transition-state theory on ωB97M-V//r2SCAN+rVV10 predicts that the reaction [C2H3O2]* + Mo(NtBu)2(NMe2)2 → NMe2* + [C2H3O2]Mo(NtBu)2(NMe2) (Mo(NtBu)2(NMe2)2 = bis(tert-butylimido)bis(dimethylamido)molybdenum) at a full inhibitor layer of acetic acid (bound by AcOH + OH* → C2H3O2* + H2O; 3.4 per nm²), less one molecule per cell, on amorphous SiO2 film surface with an areal OH density of 4.1/nm² (1.45 nm² periodic slab, gas held at 10 Pa) (remark: not checked against measurements; an unconfirmed saddle; one patch of a glass that a learned potential made; the slab has a lower form; with estimated vibrations) has a common logarithm of the forward reaction rate coefficient (per second, from the adsorbed state) at 250 °C of 4.2.
r2SCAN on HSE06 geometries gives a complex of a Zn-on-Ga antisite defect and a Zn-on-Ga antisite defect (Zn_Ga–Zn_Ga) in monoclinic InGaZnO4 (IGZO) (space group P2/m) (Ga and Zn ordered in rows, charge +1, spin 3/2, about Cs symmetry, nucleus: Zn with 5 O at 1.96 to 2.07 Å, part of the defect, 2.0 Å from the atom with the most spin) (remark: the isotropic part lacks core polarization) an isotropic hyperfine coupling constant of ⁶⁷Zn of -17.6 MHz and an axial hyperfine parameter b(⁶⁷Zn) (where A∥ = a + 2b) of 2.50 MHz.
rev-vdW-DF2 gives the reaction RuCp2* → Ru(Cp)* + (Cp)* on Ru(0001) precovered with 10.1 O per nm² (1.59 nm² cell) (remark: this method missed its lab check on clean surfaces' barriers; DFT didn't follow the whole path) an ETS relative to the gas-phase reactant of 1.17 eV.
DD-RSH-CAM predicts that Ti at an interstitial site (Ti_i) in m-hafnium oxide (remark: a lower state may be missing; this method missed its lab check) has a highest stable charge q of 4 e and a minimum stable charge state of -2 e.
HSE06 ΔSCF on r2SCAN+rVV10 geometries predicts that a C atom (bonded to 3 H and In; one of 3 alike) of intact adsorbed InMe3 on OH/H-terminated Si(100)-(2×1) (one of each per dimer, all OH on the same side of the dimer row) (at a coverage of 0.85/nm²) (remark: not checked against measurements) has a C 1s core-level shift (CLS) referenced to C with 3 H and one In as bonded neighbors in the free TMIn molecule of -1.84 eV.
PBE0-D3(BJ) predicts that the gas-phase reaction Ta(iPr)Cl4 → TaCl4 + iPr has a reaction enthalpy for bond cleavage at 298 K of 190.5 kJ mol⁻¹ and a ΔrS(298 K, 1 bar) of 190 J/(mol K).
HSE06 gives Sn-doped polar orthorhombic HfO2 (Pca2₁) with Sn on 12.5% of cation sites (no applied stress, one SQS realization with cell contents Hf28Sn4O64) (remark: not checked against measurements) an a lattice parameter of 5.279 Å, a unit-cell parameter b of 5.024 Å and a unit-cell dimension along the c axis of 5.071 Å.
ωB97X-D3(BJ) predicts that gaseous Rh(EtCp)2⁻ (triplet, anion of: bis(ethylcyclopentadienyl)rhodium) (remark: a ground state's spin is unsure) has a zero-point energy EZP of 7.533 eV.
harmonic transition-state theory on RPBE//rev-vdW-DF2 gives scission of a ring bond in cyclo[CCCCHCHCH]*, yielding CCHCHCHCC*, on Ir(211) a log10(kf/s⁻¹) at 200 °C of 0.9, a log10(kf/s⁻¹) at 300 °C of 3.0, a log10(kf/s⁻¹) at 400 °C of 4.5 and a log₁₀ of the backward rate constant kb (s⁻¹) at 300 °C of 3.6.
LAK gives YPtAl (space group Pnma) (r2SCAN structure, axes b < a < c) a ⟨vF⟩ of 5.03 ×10⁵ m/s.
PBEsol (partly with r2SCAN force constants) + T-matrix and Boltzmann transport predicts that a Be substitutional on C (Be_C) in 3C-silicon carbide (space group F-43m) (1E20 defects/cm3 of charge +4, Be shifted off its lattice site (interstitial-like, adjacent vacancy), phonon scattering by carriers not included) (remark: the same calculation in r2SCAN missed its lab check on dopants that give free carriers; from a small supercell, whose images affect the defect strongly) has a mode-averaged phonon scattering rate at 2 THz due solely to defect-induced mass disorder of 0.00084 ns⁻¹, a mode-averaged phonon scattering rate at 3 THz due solely to defect-induced mass disorder of 0.0044 ns⁻¹, a mode-averaged phonon scattering rate at 4 THz due solely to defect-induced mass disorder of 0.015 ns⁻¹, a mode-averaged phonon scattering rate at 6 THz due solely to defect-induced mass disorder of 0.084 ns⁻¹, a mode-averaged phonon scattering rate at 8 THz due solely to defect-induced mass disorder of 0.38 ns⁻¹ and a mode-averaged phonon scattering rate at 12 THz due solely to defect-induced mass disorder of 0.41 ns⁻¹.
LAK on r2SCAN geometries predicts that an O atom (bonded to 1 In, 1 Ga and 2 Zn; to 1 In, 1 Ga and 1 Zn without the defect; 2.76 Å from the defect) at interstitial H (charge -1; as H on metal; nearest metals Zn at 1.7 Å, In at 2.0 Å, Zn at 2.5 Å, Ga at 3.1 Å and Zn at 3.1 Å) in amorphous In-Ga-Zn-O (In:Ga:Zn = 1:1:2) (remark: such values missed their lab check; a learned potential made the glass; usually not the lowest form at this charge) has a ¹⁷O quadrupolar coupling constant C_Q of -2.20 MHz.